Calculated properties

* lutetium-doped ZrO₂ in the polar Pca2_1 phase, Lu on 6.25% of cation sites with compensating V_O on 1.56% of O sites, (111) film, in-plane biaxial strain -2%, a single quasi-random Zr₃₀Lu₂O₆₃ configuration: r2SCAN+rVV10 volume per cation 33.40 Å3, average polar distortion amplitude per anion, measured from the fluorite positions 0.282 Å, σ_∥ (mean in-plane stress, tensile positive) -7.7 GPa
* t-HfO₂:La (P42/nmc) with 6.25% La on the cation sublattice and 1.56% charge-compensating V_O on the O sublattice, coherent with the (111) plane of the polar phase at -1% biaxial strain, in its own most stable orientation, one SQS supercell (Hf₃₀La₂O₆₃): r2SCAN+rVV10 (remark: the tetragonal cell is distorted, and is tetragonal only on average) volume per cation 33.53 Å3, σ_∥ (mean in-plane stress, tensile positive) -1.9 GPa
* zinc blende GaN with B on 8.33% of the cation sites, stress-free, one quasi-random Ga44B4N48 cell: r2SCAN+rVV10 volume per cation 21.54 Å3
* wz-GaN:Mg,Zr with 8.33% Mg and 8.33% Zr as percentages of all cation sites, (0001) film, in-plane biaxial strain -2%, a single quasi-random Ga₄₀Mg₄Zr₄N₄₈ configuration: r2SCAN+rVV10 volume per cation 22.86 Å3, c/a 1.661, average internal parameter u 0.3743, σ_∥ (mean in-plane stress, tensile positive) -8.2 GPa
* barium-doped HfO₂ in the polar Pca2_1 phase, Ba on 3.12% of cation sites with compensating V_O on 1.56% of O sites, (111) layer under equibiaxial strain of 0%, one Hf₃₁BaO₆₃ special quasi-random cell, domain-wall-free switching through Pbcm with oxygen displaced across the cation layers: r2SCAN+rVV10 V_TS per cation 32.87 Å3, computed E_gap (at the transition state) 4.12 eV
* t-Hf₀.₅Zr₀.₅O₂:Ga (P42/nmc) with 12.5% Ga on the cation sublattice and 3.12% charge-compensating V_O on the O sublattice, coherent with the (111) plane of the polar phase at 0% biaxial strain, in its own most stable orientation, one SQS supercell (Hf₁₄Zr₁₄Ga₄O₆₂): r2SCAN+rVV10 (remark: the tetragonal cell is distorted, and is tetragonal only on average) volume per cation 33.10 Å3, σ_∥ (mean in-plane stress, tensile positive) 1.3 GPa
* wurtzite ZnO with Mg on 50% of the cation sites, with the dopants confined to every second basal plane, stress-free, Zn24Mg24O48 cell: r2SCAN+rVV10 volume per cation 23.43 Å3, c/a 1.570, average internal parameter u 0.3870
* wurtzite Al₀.₆₇Sc₀.₃₃N with substitutional Ca on 12.5% of cations, charge-compensated by N vacancies on 4.17% of the N sublattice, cell and ions relaxed to zero stress, single Al₂₆Sc₁₆Ca₆N₄₆ SQS cell: r2SCAN+rVV10 volume per cation 24.27 Å3, c/a 1.448, average internal parameter u 0.4234